First-principles data

## indium zinc oxide (amorphous, 2 In per 1 Zn), In atom (bonded to 6 O; 3.42 Å from the defect) at an O vacancy (charge +2; the missing O was bonded to 3 In and 1 Zn; nearest metals In at 2.3 Å, In at 2.5 Å, In at 2.6 Å, In at 2.8 Å and Zn at 2.9 Å)
HSE06 on r2SCAN geometries results
remark: such values missed their lab check, which had only other elements; a learned potential made the glass; includes a lasting rearrangement of the glass
quadrupole coupling C_Q of ¹¹⁵In: 227 MHz

## indium gallium oxide (amorphous, 2 In per 1 Ga), In atom (bonded to 5 O and 1 H; to 6 O without the defect; 2.30 Å from the defect) at an O vacancy holding one H (charge +1; as H on metal; the missing O was bonded to 4 In; nearest metals In at 2.0 Å, In at 2.2 Å, In at 2.3 Å, In at 2.6 Å and In at 3.6 Å)
LAK on r2SCAN geometries results
remark: such values missed their lab check, which had only other elements; a learned potential made the glass
quadrupole coupling C_Q of ¹¹⁵In: 156 MHz

## indium zinc oxide (amorphous, 5 In per 1 Zn), In atom (bonded to 4 O and 1 H; to 5 O without the defect; 2.37 Å from the defect) at an O vacancy with one H 2.1 Å away (charge -1; as H on metal; the missing O was bonded to 3 In; the metals nearest to the vacant site are In at 1.7 Å, In at 1.8 Å, In at 2.2 Å, In at 3.6 Å and In at 3.9 Å)
HSE06 on r2SCAN geometries results
remark: such values missed their lab check, which had only other elements; a learned potential made the glass; the structure isn't a minimum in HSE06; metals trap two of the electrons, and in HSE06 such forms are almost never as stable as charge +1
quadrupole coupling C_Q of ¹¹⁵In: -365 MHz

## amorphous In-Ga-Zn oxide (In:Ga:Zn = 3:2:1), In atom (bonded to 5 O; 3.79 Å from the defect) at an O vacancy (charge +2; the missing O was bonded to 2 In and 1 Ga; nearest metals Ga at 2.1 Å, In at 2.4 Å, In at 2.4 Å, In at 3.5 Å and Ga at 3.7 Å)
r²SCAN results
remark: such values missed their lab check, which had only other elements; a learned potential made the glass
quadrupole coupling C_Q of ¹¹⁵In: 263 MHz
field-gradient asymmetry η: 0.48

## amorphous In-Ga oxide (In:Ga = 3:1), In atom (bonded to 5 O; 2.61 Å from the defect) at an O vacancy (charge +2; the missing O was bonded to 3 In and 1 Ga; nearest metals In at 2.0 Å, In at 2.0 Å, Ga at 2.2 Å, In at 2.6 Å and Ga at 3.7 Å)
r²SCAN results
remark: such values missed their lab check, which had only other elements; a learned potential made the glass
quadrupole coupling C_Q of ¹¹⁵In: -151 MHz
field-gradient asymmetry η: 0.29